Computed values

Gd5C6Cl3 (C2/m) by DFT (r2SCAN) -> net spin moment 0.01 Bohr magnetons per atom
Sc<sub>6</sub>FeBi<sub>2</sub> (P-62m, #189) by DFT (r2SCAN) -> net spin moment 0.09 Bohr magnetons per atom
BaAgF<sub>4</sub> (I4/mcm, #140) by DFT (r2SCAN) -> net spin moment 0.00 Bohr magnetons per atom
Rb<sub>2</sub>SrMnF<sub>6</sub> (Fm-3m, #225) by r2SCAN+U -> net spin moment 0.50 Bohr magnetons per atom
ZrMn<sub>4</sub>Ni<sub>15</sub> (P4/mmm, #123) by DFT (r2SCAN) -> net spin moment 1.11 Bohr magnetons per atom
Na<sub>2</sub>Cu<sub>2</sub>TeO<sub>6</sub> (C2/m, #12) by r2SCAN+U -> net spin moment 0.00 Bohr magnetons per atom
Hf2Co2Ir2InAl (P-4m2) by DFT (r2SCAN) -> net spin moment 0.00 Bohr magnetons per atom
rhombohedral Cr<sub>2</sub>S<sub>3</sub> (R-3, #148) by DFT (r2SCAN) -> net spin moment 0.00 Bohr magnetons per atom